We ran r2SCAN on Rh4CuIn3 in P4/mmm and found that its Rh 4d projected DOS at the Fermi level (states/eV per Rh atom) is 0.63, its Cu 3d projected DOS at the Fermi level (states/eV per Cu atom) is 0.24, its In 5s projected DOS at the Fermi level (states/eV per In atom) is 0.017 and its In 5p projected DOS at the Fermi level (states/eV per In atom) is 0.11.
When Y6Ge2Te3S in C2/m is calculated with r²SCAN+rVV10, the occupation n_4d per Y atom is 2.0, the EF-referenced center of mass of the occupied Y 4d partial DOS is -3.16 eV, the occupation n_4s per Ge atom is 1.3, the EF-referenced center of mass of the occupied Ge 4s partial DOS is -8.42 eV, the occupation n_4p per Ge atom is 3.3 and the EF-referenced center of mass of the occupied Ge 4p partial DOS is -1.96 eV.
When V4Mo3Pt in P4/mmm is calculated with r2SCAN, the λ at the reflectance dip is 400 nm and the reflectance R(λ_dip) is 58 %.
We ran r2SCAN on Mg2NiPd in Fm-3m and found that its unscreened intraband plasma energy is 6.62 eV, its energy of the lowest plasmon mode is 13.62 eV, its plasmonic figure of merit −ε′/ε″ at 633 nm is 0.58, its solar absorptance αs (opaque) is 30 %, its light transmittance τv of a 10 nm layer is 33 % and its avg. Im ε_inter for λ from 800 to 2500 nm is 19.
When YRu2Si2 in I4/mmm is calculated with r2SCAN, the Re εr at 633 nm wavelength is 6.1 and the optical dielectric constant (imaginary part, 633 nm) is 15.
We ran r2SCAN on Cu2Sc2O5 in Pna21 and found that its elastic modulus c11 is 276 GPa, its elastic modulus c12 is 85.4 GPa, its elastic modulus c13 is 124 GPa, its elastic modulus c22 is 241 GPa, its elastic modulus c23 is 97.4 GPa and its elastic modulus c33 is 283 GPa.
We ran r2SCAN on Zr5BBi3 in P6_3/mcm and found that its avg. Im ε_inter for λ from 800 to 2500 nm is 39.
We ran r²SCAN+U on NiAu2GaO4 in P-3m1 and found that its electronic DOS at the Fermi energy is 0.33 per eV per atom.
We ran r²SCAN+rVV10 on CsCd2NpBr8 in P-3 and found that its conduction-band density-of-states effective mass is 16 m₀, its NC (300 K) is 1.6e+21 cm^-3, its energy separation to the next conduction band of the same spin is 0.08 eV, its energy of the opposite-spin conduction band minimum above the CBM is 0.35 eV, its effective mass of holes is 33 m₀ and its density of states effective mass of holes is 8.5 m₀.
We ran r²SCAN+rVV10 on CsRb2VSe4 in I-42m and found that its electron effective mass in the ab plane is 1.4 m₀ and its electron effective mass along the c axis is 1.0 m₀.
When CaMg5Ag6 in Immm is calculated with r2SCAN, the color coordinate L* is 94, the CIELAB a* is -1, the yellowness (b*) is 1 and the colour coordinate C* (CIELAB) is 2.
We ran r2SCAN on K2CaRhO4 in P2/m and found that its resistivity–mean free path product along the worst axis is 175 ×10⁻¹⁶ Ω m² and its current spin polarisation P is -100 %.